prereaction complex for the ligand exchange Ga(CH3)3(g) + SiH3N(CH3)2(g) → Ga(N(CH3)2)(CH3)2(g) + SiH3CH3(g), multiplicity = 1 by ωB97X-D3(BJ) -> scissile Ga–C bond distance 2.00 Å, Ga-C Mayer bond order (bond broken by the reaction) 1.01, scissile Si–N bond distance 1.77 Å, Si-N Mayer bond order (bond broken by the reaction) 0.92, Ga–N distance (bond formed in the reaction) 2.19 Å, gallium-nitrogen bond order from Mayer analysis for the bond that the reaction forms 0.31
gas-phase ligand-exchange reaction Ga(C2H5)3 + Si2H6 → GaH(C2H5)2 + CH3CH2SiH2SiH3 by ωB97X-D3(BJ) -> d(Ga-C) for the reacting bond of reactant 1 1.98 Å, Ga–C Mayer bond order in the first reactant (reacting bond) 1.01, Ga partial charge in the first reactant (Hirshfeld scheme) 0.50 e, d(Si–H) of the reacting bond in the second reactant 1.49 Å, Mayer bond order (MBO) of the reactive Si–H bond in the second reactant 0.95, Hirshfeld atomic charge of Si at the reaction center in reactant 2 0.2 e
the reactant complex of the gas-phase protolysis Ga(C2H5)3 + HCOOH → Ga(C2H5)2(HCOO) + C2H6, singlet by ωB97X-D3(BJ) -> scissile Ga–C bond distance 2.02 Å, Ga-C Mayer bond order (bond broken by the reaction) 0.90, scissile H–O bond distance 0.99 Å, H-O Mayer bond order (bond broken by the reaction) 0.91, Ga–O distance (bond formed in the reaction) 2.20 Å, gallium-oxygen bond order from Mayer analysis for the bond that the reaction forms 0.27
gaseous [GaMe2Cl]2 by PBE0-D3(BJ) -> coordination bond length Ga-C, central atom to ligand 1.942 Å, coordination bond length Ga-Cl, central atom to ligand 2.388 Å, IAO atomic charge at the Ga centre 0.83 e, Bader charge of the central Ga atom 1.41 e, d(M···M), M = central atom 3.366 Å
gaseous GaMe2(NH3)⁺, singlet, cation of: amminedimethylgallium by ωB97X-D3(BJ) -> centre-to-ligand Ga–C distance 1.926 Å, r(Ga-N) 2.104 Å, angle subtended at Ga by two C atoms 149 °, carbon–gallium–nitrogen angle 105 °
gaseous GaMe(PH3), name: methyl(phosphine)gallium by ωB97X-D3(BJ) -> r(Ga-C) 2.058 Å, r(Ga-P) 3.056 Å, carbon–gallium–phosphorus angle 77 °
gaseous GaMe(NCO)⁻, singlet, anion of: (isocyanato)(methyl)gallium by ωB97X-D3(BJ) -> centre-to-ligand Ga–C distance 2.073 Å, r(Ga-N) 2.056 Å, carbon–gallium–nitrogen angle 93 °
gaseous Ga(CH2tBu)Cl2⁺, doublet, cation of: dichloro(neopentyl)gallium by ωB97X-D3(BJ) -> centre-to-ligand Ga–C distance 2.170 Å, centre-to-ligand Ga–Cl distance 2.076 Å, carbon–gallium–chlorine angle 111 °, angle subtended at Ga by two Cl atoms 137 °